Simulation summary

According to r2SCAN+rVV10 with HSE06 band edges, CsF (100) on Mg3NF3 (100) has a valence offset (film less substrate) of -3.09 eV and a conduction offset (film less substrate) of -1.23 eV.

At the r2SCAN+rVV10 with HSE06 band edges level, TaON (100) on ScTaO4 (010) shows a valence offset (film less substrate) of 1.72 eV and a conduction offset (film less substrate) of -0.991 eV.

According to r2SCAN+rVV10, V(110) on Al2O3(01−12) (corundum structure) has a spacing of 1.85 Å.

At the r2SCAN level, eta-carbide-type Hf4Ni2O shows a density of 12.88 g/cm³, an energy above competing phases of 11 meV/atom, a cohesive energy of 6.47 eV/atom and a states at Fermi level of 0.63 per eV per atom.

According to r2SCAN+rVV10, Pca21 ZrO2(110) on P21/c As2Se3(010) has a work of separation of 0.449 J/m², a shortest distance across of 1.92 Å and an interface dipole of -0.387 eV.

At the r2SCAN+rVV10 with HSE06 band edges level, YTaO4 (010) on cubic C (110) shows a valence offset (film less substrate) of -2.57 eV and a conduction offset (film less substrate) of -2.24 eV.

According to r2SCAN+rVV10 with HSE06 band edges, P63/mmc Zr2InN(0001) on Fd-3m ZnGa2O4(111) (remark: this method failed a lab check: a barrier's change between two metals on one substrate) has an electron barrier of -0.523 eV and a hole barrier of 4.94 eV.

At the r2SCAN+rVV10 with HSE06 band edges level, CdTe (110) on RbHoSe2 (10-14) (remark: 4f levels left out) shows a valence offset (film less substrate) of 0.222 eV and a conduction offset (film less substrate) of -1.05 eV.